DFT results

In3La7 in Immm; r2SCAN meta-GGA; g(EF): 0.99 per eV per atom
Eu2ZnSi2O7 in P-421m; HSE06 hybrid DFT; computed Eg^dir: 2.10 eV
CrB3 in R-3m; r2SCAN meta-GGA; average QTAIM atomic volume of Cr: 8.1 Å³; average QTAIM atomic volume of B: 8.2 Å³
LiRbSb2Se4 in Cmcm; r2SCAN+rVV10; Vzz(Rb): -1.59 ×10²¹ V/m²; quadrupole asymmetry parameter for rubidium: 0.55; absolute value of the nuclear quadrupole coupling constant of rubidium: 5.13 MHz; highest ν_NQR(Rb): 2.69 MHz; Vzz(Li): -0.107 ×10²¹ V/m²; quadrupole asymmetry parameter for lithium: 0.64
In3MgBa2Ge4 in P-4m2; r2SCAN meta-GGA; Ge 4s electron count per atom (filled states): 1.5; normalized first moment of the occupied Ge 4s projected density of states about EF: -8.45 eV; Ge 4p electron count per atom (filled states): 3.3; normalized first moment of the occupied Ge 4p projected density of states about EF: -2.80 eV
K2Te in Fm-3m; HSE06 hybrid DFT; computed Eg^dir: 3.05 eV; computed band gap in the presence of spin-orbit coupling: 2.77 eV; computed spin-orbit-corrected direct band-gap energy: 2.82 eV
SrP2S6 in C2/c; r2SCAN+rVV10; energy separation between the two highest valence bands: 0.22 eV
Bi2RhMg6 in Immm; r2SCAN+rVV10; reflectivity at 450 nm: 52 %; reflectivity at 550 nm: 47 %; reflectivity at 633 nm: 37 %; reflectivity at 650 nm: 35 %
GaIn4Ca5 in P4/mmm; r2SCAN meta-GGA; minimum Ca–Ga interatomic distance: 3.20 angstrom; minimum Ca–In interatomic distance: 3.31 angstrom
CuCaSrGeSi2 in Fmmm; r2SCAN meta-GGA; mean atoms-in-molecules (AIM) charge on Sr: 1.36 e; mean atoms-in-molecules (AIM) charge on Ca: 1.43 e; mean atoms-in-molecules (AIM) charge on Cu: -0.51 e; mean atoms-in-molecules (AIM) charge on Ge: -0.99 e; mean atoms-in-molecules (AIM) charge on Si: -0.64 e
Ti8PdZn3 in P4/mmm; r2SCAN meta-GGA; real dielectric function ε1(633 nm): -0.93; dielectric loss factor ε″ at 633 nm wavelength: 28
Sn2Ag2La in C2/m; r2SCAN meta-GGA; ΔHf: -0.44 eV atom⁻¹
Ce2BiI2 in R-3m; r2SCAN+rVV10; ΔHf: -1.40 eV atom⁻¹
AuAgHf in I4mm; r2SCAN meta-GGA; average QTAIM atomic volume of Hf: 14.1 Å³; average QTAIM atomic volume of Ag: 18.6 Å³; average QTAIM atomic volume of Au: 22.3 Å³
Hf6Al7 in R-3m; r2SCAN meta-GGA; ρλ along the worst axis: 32.9 ×10⁻¹⁶ Ω m²
Y4ZnSe2S in P2/m; r2SCAN meta-GGA; bare conduction-electron plasma energy Ep: 2.72 eV; unscreened plasma energy (minimum over polarisation directions): 2.45 eV; lowest plasmon energy: 14.89 eV; LSPR quality factor −ε′/ε″ (λ = 633 nm): 0.14; absorptance averaged over the solar spectrum in the opaque limit: 53 %; daylight transmittance of a 10 nm film: 48 %
C17H9ClN2O2 in P-1; r2SCAN+rVV10; energy separation between the two highest valence bands: 0.01 eV
Zn2AgCu in P4/mmm; r2SCAN meta-GGA; interband contribution to ε2 at 0.5 eV: 21; interband contribution to ε2 at 0.75 eV: 35; interband contribution to ε2 at 1 eV: 15; interband contribution to ε2 at 1.25 eV: 10; interband contribution to ε2 at 1.5 eV: 4.1; interband contribution to ε2 at 2 eV: 2.2
CaInMoF6 in P-31c; r2SCAN+U; site-projected magnetic moment of Mo: 1.76 μB; site-projected magnetic moment of F: 0.03 μB
Li5Ca9(BO3)7F2 in P1; r2SCAN meta-GGA; ΔHf: -3.03 eV atom⁻¹
PdCaBa in Pmma; r2SCAN+rVV10; g(EF): 0.29 per eV per atom
Ga2Pd3Ba in P6/mmm; r2SCAN meta-GGA; real dielectric function ε1(633 nm): -8.4; dielectric loss factor ε″ at 633 nm wavelength: 13
NpSc2Rb3S6 in C2/m; r2SCAN+rVV10; computed band gap: 0.74 eV
Ca6Ge2NF in Fm-3m; r2SCAN meta-GGA; mean atoms-in-molecules (AIM) charge on Ca: 1.34 e; mean atoms-in-molecules (AIM) charge on Ge: -2.56 e; mean atoms-in-molecules (AIM) charge on N: -2.01 e; mean atoms-in-molecules (AIM) charge on F: -0.92 e